PBEsol, with HSE06's band energies gives ordered CdTe₀.₂₅Se₀.₇₅ in P4̄3m (carriers: electrons) a μ_n from full matrix elements, maximum over axes of 1100 cm2/V·s, an electron weighted mobility μ_w (mobility × DOS mass^(3/2)) of 40 cm2/V·s, an electron momentum scattering time of 74 fs, a thermopower magnitude at an electron density of 10¹⁸ cm⁻³ from the same model of 200 μV/K, an acoustic phonon contribution to electron resistivity (to the nearest 5%) of 0.00 % and an electron density-of-states effective mass (HSE06) of 0.11 m_0.

PBEsol, with HSE06's band energies predicts that ordered Mg₀.₅Zn₀.₅S in Pna2₁ (carriers: electrons) has a μ_n from full matrix elements, maximum over axes of 280 cm2/V·s, an electron weighted mobility μ_w (mobility × DOS mass^(3/2)) of 33 cm2/V·s, an electron momentum scattering time of 40 fs, a thermopower magnitude at an electron density of 10¹⁸ cm⁻³ from the same model of 270 μV/K, an acoustic phonon contribution to electron resistivity (to the nearest 5%) of 10 % and an electron density-of-states effective mass (HSE06) of 0.24 m_0.

PBEsol, with HSE06's band energies predicts that LiScO₂ (lithium scandate) in R3̄m (carriers: electrons) has a μ_n from full matrix elements, maximum over axes of 51 cm2/V·s, a basal-plane electron mobility (tetragonal, trigonal or hexagonal crystal) of 51 cm2/V·s, a c-axis electron mobility (tetragonal, trigonal or hexagonal) of 36 cm2/V·s, an electron weighted mobility μ_w (mobility × DOS mass^(3/2)) of 150 cm2/V·s, an electron momentum scattering time of 26 fs and a thermopower magnitude at an electron density of 10¹⁸ cm⁻³ from the same model of 550 μV/K.